Computed values

tetragonal WMoRuO₉ in P4mm, (110) biaxial strain, ε_∥ = +2%, ε_⊥ = 0 | DFT-PBEsol | energy relative to the unstrained cell 13.93 meV/atom | mean in-plane stress, positive in tension 7.874 GPa
orthorhombic ScInN₂ in Imma | MACE-MPA-0+D3(BJ) (machine-learned potential) | formation energy -0.97 eV/atom
BaMgTi2O6 in Pmm2 | DFT-PBE | formation energy -2.94 eV/atom
bütschliite K₂CaC₂O₆, -1.5% (0001) biaxial strain | DFT (r2SCAN) | strain normal to the (0001) plane 1.864 %
trigonal InGaSb₂ in P3m1, (0001) biaxial strain, ε_∥ = +2%, ε_⊥ = 0 | SevenNet-0 (machine-learned potential) | energy relative to the unstrained cell 6.498 meV/atom | mean in-plane stress, positive in tension 1.513 GPa
tetragonal PbBi in P4/mmm, -3% (110) biaxial strain | DFT (LDA) | density of states within about 0.2 eV of the Fermi level 0.534 states/eV per atom | mean Fermi velocity 10.41 10⁵ m/s
PdNiSi2 in P21/m | TPSS | density of states within about 0.2 eV of the Fermi level 0.351 states/eV per atom
trigonal Se in P3₁21 | DFT (LDA) (remark: doubtful: the gap is so narrow that the bands may be inverted) | hole mass (harmonic mean over directions) 0.122 m_e; vs experiment: hole mass = 1.4 m_e (trigonal, density-of-states)
hexagonal ZnTe in P6₃mc | DFT (r2SCAN) | melting point 1401 K; vs experiment: ZnTe (F-43m): melting point = 1290 °C (approximate)
trigonal Cs₂CuAlCl₆ in P3̄m1 | DFT-PBEsol (remark: without LO-TO splitting) | highest zone-center phonon frequency 348 cm-1
tetragonal Sr₃ZrRhO₇ in I4mm | DFT-PBEsol | volume 13.8 Å³/atom
KScSn2O6 in Pmm2, -1.5% biaxial strain in the (010) plane | DFT-PBE | lattice constant a 3.399 Å | lattice constant b 7.888 Å | lattice constant c 5.134 Å | density 5.037 g/cm³ | mean distance to the nearest neighbour 2.088 Å | shortest distance from Sn to its first shell of neighbours 1.980 Å
anti-Ruddlesden–Popper Ca₄As₂O | PET-OMat-S (machine-learned potential) | shear modulus (Hill average) 41.14 GPa | Young's modulus (Hill average) 99.49 GPa | elastic constant C11 121.7 GPa | elastic constant C12 24.00 GPa | elastic constant C13 28.89 GPa | elastic constant C33 106.3 GPa
orthorhombic ZrSi₂O₆ in C222, +2.4% (001) biaxial strain | DFT-PBE (remark: doubtful) | hole mass (harmonic mean over directions) 2.054 m_e
tetragonal In₂PAs in P4̄m2, +1% (110) biaxial strain | DFT-PBE | energy relative to the unstrained cell 1.168 meV/atom | mean in-plane stress, positive in tension 0.698 GPa
layered perovskite Sr₂RuO₄, -0.75% (001) biaxial strain | vdW-DF-cx | density of states within about 0.2 eV of the Fermi level 0.458 states/eV per atom